compound & space group & system & functional & remark & interatomic distance of the most elongated Pt-Al neighbor pair at 25% strain in tension [Å] & interatomic distance of the most elongated Pt-Al neighbor pair at 27.5% strain in tension [Å] & interatomic distance of the most elongated Pt-Al neighbor pair at 30% strain in tension [Å] & interatomic distance of the most elongated Pt-Al neighbor pair at 32.5% strain in tension [Å] \\
\hline
PtAl2 & Fm-3m & fluorite-type structure, in tension along [221], other stresses relaxed & DFT-r2SCAN & past the first instability in r2SCAN & 3.030 & 3.114 & 3.200 & 3.291 \\